DFT results

Crystal  Case  Method  Remark  Quadrupole coupling C_Q of ¹¹⁵In [MHz]
InGaZnO₄ (amorphous, quench rate = 270 K/ps)  In atom (bonded to 4 O; to 6 O without the defect; 3.01 Å from the defect) at interstitial H (charge +1; as a hydroxyl; nearest metals Ga at 2.4 Å, Ga at 2.6 Å, In at 2.7 Å, In at 2.8 Å and Ga at 2.9 Å)  LAK on r2SCAN geometries  such values missed their lab check, which had only other elements; a learned potential made the glass  263